{"formula": "bare (110) face of GaAs", "case": "surface Ga atom (bonded to 3 As, and to Cl of the adsorbate; 0.3 Å below the adsorbate-free surface's top heavy atom) beside the adsorbed product of the step HfCl4 → HfCl3* + Cl*, surface coverage 0.74 nm⁻²", "xc": "PBEsol ΔSCF on r²SCAN+rVV10 geometries", "remark": "its lab check passed, but had no case like this; its calibration, in a metal, may not carry over; the product may have lower forms", "gallium 2p3/2 ionisation energy referred to the adsorbate-free surface's vacuum level after calibration against a single measured line [eV]": 1121.78}
{"formula": "O(2×1)/Mo(110) with threefold-hollow adsorption at θ_O = 0.5", "case": "Ga atom (bonded to 3 C, and to O of the surface) of intact adsorbed GaMe3, surface coverage 0.89 nm⁻²", "xc": "RPBE ΔSCF on r²SCAN+rVV10 geometries", "remark": "its lab check passed, but had no case like this; its calibration, in a metal, may not carry over; at best metastable, as a reacted form is lower", "binding energy of the Ga 2p3/2 photoemission line (zero at the Fermi level, calibrated using one measured line) [eV]": 1116.54}
{"formula": "amorphous InGaZnO4 with 6.9 OH per nm²", "case": "surface Ga atom (bonded to 4 O, and to N of the adsorbate; 0.8 Å below the adsorbate-free surface's top heavy atom) beside reacted Sn(NMe2)4 (turned into C8H25N4Sn (with H from the slab, on Ga and O)), coverage 0.86 per nm²", "xc": "HSE06 ΔSCF on r²SCAN+rVV10 geometries", "remark": "its lab check passed, but had no case like this; one small patch, and a learned potential made the glass; the surface is metastable, as it has a lower form; its calibration, in a metal, may not carry over; other products may be lower", "gallium 2p3/2 ionisation energy referred to the adsorbate-free surface's vacuum level after calibration against a single measured line [eV]": 1122.20}
{"formula": "GaN(10-10), with one OH on each top Ga and one H on each top N", "case": "surface Ga atom (bonded to 4 N; 2.6 Å below the surface's top heavy atom; one of 6 alike)", "xc": "r²SCAN ΔSCF on r²SCAN+rVV10 geometries", "remark": "its lab check passed, but had no case like this; its calibration, in a metal, may not carry over", "Ga 2p3/2 binding energy (referenced to the vacuum level, calibrated to one measured line) [eV]": 1122.35}
{"formula": "bare β-Ga2O3(010)", "case": "surface Ga atom (bonded to 3 O, and to S of the adsorbate; level with the adsorbate-free surface's top heavy atom; one of 2 alike) beside reacted EtSH (split into C2H5S (on Ga) and H (on O)), coverage 0.73 per nm²", "xc": "r²SCAN ΔSCF on r²SCAN+rVV10 geometries", "remark": "its lab check passed, but had no case like this; the surface is metastable, as it has a lower form; its calibration, in a metal, may not carry over; other products may be lower", "gallium 2p3/2 ionisation energy referred to the adsorbate-free surface's vacuum level after calibration against a single measured line [eV]": 1122.94}
{"formula": "α-cristobalite SiO2(101) surface with 4.9 single silanol groups per nm²", "case": "Ga atom (in C6H19GaN3; bonded to 3 N, and to O of the surface) of reacted Ga(NMe2)3 (turned into C6H19GaN3 (with H from the slab, on O)), surface coverage 0.61 nm⁻²", "xc": "r²SCAN ΔSCF on r²SCAN+rVV10 geometries", "remark": "its lab check passed, but had no case like this; its calibration, in a metal, may not carry over; other products may be lower", "gallium 2p3/2 ionisation energy referred to the adsorbate-free surface's vacuum level after calibration against a single measured line [eV]": 1123.17}
{"formula": "bare NiAl(110)", "case": "Ga atom (in Cl2Ga; bonded to 2 Cl, and to 2 Ni of the surface) of reacted GaCl3 (split into Cl2Ga (on Al and Ni) and Cl (on Al and Ni)), coverage 1.08 per nm²", "xc": "PBEsol ΔSCF on r²SCAN+rVV10 geometries", "remark": "its lab check passed, but had no case like this; its calibration, in a metal, may not carry over; other products may be lower", "binding energy of the Ga 2p3/2 photoemission line (zero at the Fermi level, calibrated using one measured line) [eV]": 1117.10}
{"formula": "unpassivated germanium (100) in the p(2×2) tilted-dimer structure", "case": "Ga atom (in C2H6Ga; bonded to 2 C, and to Ge of the surface) of reacted GaMe3 (split into C2H6Ga (on Ge) and CH3 (on Ge)), surface coverage 0.78 nm⁻²", "xc": "r²SCAN ΔSCF on r²SCAN+rVV10 geometries", "remark": "its lab check passed, but had no case like this; its calibration, in a metal, may not carry over; other products may be lower", "gallium 2p3/2 ionisation energy referred to the adsorbate-free surface's vacuum level after calibration against a single measured line [eV]": 1121.80}
{"formula": "bare (010) surface of NiSi (space group Pnma, b < a and b < c)", "case": "Ga atom (bonded to 3 C, and to 2 Ni of the surface) of intact adsorbed GaEt3, surface coverage 0.89 nm⁻²", "xc": "RPBE ΔSCF on r²SCAN+rVV10 geometries", "remark": "its lab check passed, but had no case like this; the thin slab distorts; the surface is metastable, as it has a lower form; partly dissociated, with a bond stretched by over 18%; its calibration, in a metal, may not carry over; at best metastable, as a reacted form is lower", "binding energy of the Ga 2p3/2 photoemission line (zero at the Fermi level, calibrated using one measured line) [eV]": 1116.16}
{"formula": "unpassivated silicon (100) in the p(2×2) tilted-dimer structure", "case": "Ga atom (in C4H10Ga; bonded to 2 C, and to Si of the surface) of reacted GaEt3 (split into C4H10Ga (on Si) and C2H5 (on Si)), surface coverage 0.85 nm⁻²", "xc": "r²SCAN ΔSCF on r²SCAN+rVV10 geometries", "remark": "its lab check passed, but had no case like this; its calibration, in a metal, may not carry over; other products may be lower", "gallium 2p3/2 ionisation energy referred to the adsorbate-free surface's vacuum level after calibration against a single measured line [eV]": 1121.85}
{"formula": "hydroxylated α-Al2O3(0001) surface with 15.3 bridging OH groups per nm²", "case": "Ga atom (bonded to 3 Cl, and to O of the surface) of intact adsorbed GaCl3, surface coverage 0.73 nm⁻²", "xc": "HSE06 ΔSCF on r²SCAN+rVV10 geometries", "remark": "its lab check passed, but had no case like this; its calibration, in a metal, may not carry over", "gallium 2p3/2 ionisation energy referred to the adsorbate-free surface's vacuum level after calibration against a single measured line [eV]": 1123.27}
{"formula": "bare Rh(111)", "case": "Ga atom (in CH3Ga; bonded to C, and to 3 Rh of the surface) of reacted GaMe3 (split into CH3Ga (on Rh) and 2 × CH3 (on Rh)), coverage 1.01 per nm²", "xc": "PBEsol ΔSCF on r²SCAN+rVV10 geometries", "remark": "its lab check passed, but had no case like this; its calibration, in a metal, may not carry over; other products may be lower", "binding energy of the Ga 2p3/2 photoemission line (zero at the Fermi level, calibrated using one measured line) [eV]": 1116.10}